Computed values

We ran r2SCAN meta-GGA on a Ga atom (bonded to 4 O; 3.81 Å from the defect) at interstitial H (charge +1; as a hydroxyl; nearest metals Zn at 2.5 Å, Ga at 2.5 Å, Zn at 2.5 Å, Ga at 2.7 Å and Zn at 3.0 Å) in underdense amorphous InGaZnO4 of density 5.53 g/cm³ (remark: not checked against measurements; a learned potential made the glass; without the cell's charged background, about 0.2 eV higher per unit of positive charge; with the core hole its sign may differ) and found that its initial-state Ga 1s binding energy relative to the average for gallium in the defect-free film is 0.21 eV and its defect-induced initial-state shift in the Ga 1s binding energy of the same atom is 0.05 eV.